DFT results

compound  space group  functional  calculated band gap [eV]
Be4SiGe3P2Sb2As4  P1, #1  B1WC  0.64